Computed values

At the PET-MAD-S 1.6 (machine-learned potential) level, Li3InAl2Se6 (No. 82) shows a volume per atom of 24.2 A^3/atom.
According to r²SCAN, Hg3STe2 (Imm2) (remark: without LO-TO splitting) has a highest phonon wavenumber at q = 0 (without LO–TO splitting) of 238 cm⁻¹.
According to r2SCAN+SOC, Zr5Li (No. 123) has a volume per atom of 22.4 A^3/atom.
At the HISS level, TaNbCuAl3 (No. 160) (+1% [1-100] uniaxial strain) shows a volume per atom of 14.9 A^3/atom.